First-principles data

1. CoPt6Ni5 (space group P4/mmm), neutral Ni vacancy (site 2 of 3), 48-atom cell: r2SCAN density of states N(E) averaged over approximately E_F ± 0.4 eV 0.947 states/eV per atom, degree of spin polarisation around E_F -57.94 %, total magnetic moment per cell 34.87 μ_B, max. atomic spin moment m_s 2.225 μ_B
2. Ti6RuFe (space group I4/mmm, No. 139), (100) surface, 4.2 Å film: PBEsol surface energy σ 2.05 J m-2
3. LaYP2 (space group R-3m, No. 166), substitutional Se on the P site, 12.5% Se: optB88-vdW density of states N(E) averaged over approximately E_F ± 0.4 eV 0.171 states/eV per atom
4. ZrCuAl2 (space group C2/m): r2SCAN cell parameter a 9.148 Å, length of lattice vector b 5.281 Å, c-axis length 8.518 Å
5. MgHf2S4 (space group C2/m, No. 12): BLYP (remark: doubtful: it includes the strain energy of another functional's geometry) formation energy from the elements -1.49 eV/atom
6. PtAg, (110) film, about 8 Å thick ({100} on the underlying cubic axes), with Cu for the outermost Ag: HSE06 work function Φ 5.05 eV
7. rock-salt scandium monoselenide (space group Fm-3m, No. 225), substitutional Re on the Sc site, 1 in 16: HSE06 density of states N(E) averaged over approximately E_F ± 0.4 eV 0.419 states/eV per atom
8. gamma-BeCu, substitutional Fe on the Be site, 1 in 16: PBEsol+SOC density of states N(E) averaged over approximately E_F ± 0.4 eV 0.323 states/eV per atom, total magnetic moment per cell 1.697 μ_B, max. atomic spin moment m_s 2.072 μ_B, magnitude of the largest atomic orbital magnetic moment 0.079 μ_B
9. SrRhGa (space group P4/nmm, No. 129), (101) surface, 11.2 Å film: MVS work function Φ 3.81 eV
10. Sc2Pt5Zn (space group Pbam), (100) surface, 5.6 Å film: PBEsol density of states N(E) averaged over approximately E_F ± 0.2 eV 0.428 states/eV per atom
11. BaZrO3 (barium zirconate) (space group I4/mcm, No. 140), substitutional Ca on the Zr site, 1 in 8: r2SCAN cell parameter a 5.971 Å, c-axis length 8.495 Å, average bond length at the dopant site (6 nearest neighbors) 2.240 Å, volumetric strain based on volume per atom 1.871 %
12. Rb2YScS4, slab cut parallel to the (11-20) plane, about 8 Å thick, with Na for the outermost Rb: LDA E_vac − E_CBM 2.38 eV
13. ordered PbSe0.5Te0.5 (space group Pmmn, No. 59), (100) surface, 8.8 Å film: HSE12 valence band maximum below the vacuum level 4.98 eV
14. Rb2NaMnF6 (space group I4/mmm, No. 139), (100) surface, 11.7 Å film: HSE06 mean NN distance 2.152 Å, vertical distance between the film's topmost and bottommost nuclei 11.34 Å, minimum interatomic distance 1.814 Å
15. Ga2Ti2O7 (space group P21/c, No. 14), (010) surface, 9.8 Å film: GAM E_vac − E_CBM 4.66 eV
16. ScSbSe (space group P4/nmm, No. 129), (110) surface, 10.7 Å film: r2SCAN+rVV10 density of states N(E) averaged over approximately E_F ± 0.2 eV 0.434 states/eV per atom